DFT results

## Pb₆SSe₂Te₃ (#156), neutral selenium-on-tellurium antisite defect (site 1 of 3), supercell size: 36 atoms, reference: pure elements
optB86b-vdW results
remark: doubtful: it includes the strain energy of another functional's geometry
defect formation energy: -0.27 eV

## In₂PSb (#46), neutral vacancy on the indium sublattice (next to 2 P and 2 Sb), supercell size: 32 atoms, reference: pure elements
r2SCAN meta-GGA results
defect formation energy: 2.84 eV

## In2Ga3AlAs6 (Pmm2), neutral In-on-Ga antisite (site 2 of 2), 48-atom cell, from the pure elements
PBEsol+D3(BJ) results
remark: doubtful: it includes the strain energy of another functional's geometry
defect formation energy: 0.24 eV

## Mg₂Pb₃S₄Se (#12), neutral vacancy on the magnesium sublattice, supercell size: 30 atoms, reference: pure elements
DFT-LDA results
remark: doubtful: it includes the strain energy of another functional's geometry
defect formation energy: 3.69 eV

## Ga₃AlP₂Sb₂ (#6), neutral vacancy on the gallium sublattice (site 1 of 3), supercell size: 32 atoms, reference: pure elements
DFT-LDA results
remark: doubtful: it includes the strain energy of another functional's geometry
defect formation energy: 2.17 eV

## Ca₂AgO₆At (#146), neutral vacancy on the silver sublattice, supercell size: 40 atoms, reference: pure elements
r2SCAN meta-GGA results
defect formation energy: 1.60 eV

## Mg2ZrO4 (C2/m), neutral Mg vacancy, 42-atom cell, from the pure elements
optB88-vdW results
remark: doubtful: it includes the strain energy of another functional's geometry
defect formation energy: 8.88 eV

## Ca₂ScRh₇P₃ (#119), neutral vacancy on the phosphorus sublattice (5-fold site), supercell size: 26 atoms, reference: pure elements
DFT (PBEsol) results
defect formation energy: 4.22 eV

## MoVSe₄ (#51), neutral selenium-on-vanadium antisite defect, supercell size: 24 atoms, reference: pure elements
PET-OMat-S (machine-learned potential) results
remark: doubtful: it includes the strain energy of another functional's geometry
defect formation energy: 4.10 eV

## Ca2Ag5Zn2 (P4/mmm), neutral Ca interstitial, 36-atom cell, from the pure elements
DFT-LDA results
remark: doubtful: it includes the strain energy of another functional's geometry
defect formation energy: 0.03 eV

## La9Co2Sn3 (P-3m1), neutral Sn vacancy (site 1 of 2), 28-atom cell, from the pure elements
SevenNet-0 (machine-learned potential) results
defect formation energy: 2.24 eV

## V2FeNiSn2 (I-42d), neutral Ni vacancy, 24-atom cell, from the pure elements
PET-OMat-S (machine-learned potential) results
defect formation energy: 1.77 eV